C1 N1 Zr3 in R32, No. 155; MS-B86bl (remark: doubtful: it includes the strain energy of another functional's geometry); ΔH$_{f}$: -1.04 eV per atom
In1 N4 Sc2 Y1 in P4mm, No. 99; evGW0@r²SCAN; theoretical lowest direct band-gap energy E$_{dir}$: 1.345 eV
Al1 Cu2 Ru1 in F$\bar{4}$3m, No. 216; PET-OMat-S (machine-learned potential); cell volume per atom: 12.9 A^3/atom
Cl6 Cs1 Hf1 Rb1 in F$\bar{4}$3m, No. 216; SG4; polycrystalline transverse sound velocity: 1.196 km/s; Θ$_{D}$ (elastic): 125.8 K